Calculated properties

- V₄Fe in C2/m, no. 12: r2SCAN volume-specific absorption cross-section σ_abs/V of a small sphere in H₂O (400–700 nm) 10 μm²/μm³, volume-specific absorption cross-section σ_abs/V of a small sphere in H₂O (700–1350 nm) 3.6 μm²/μm³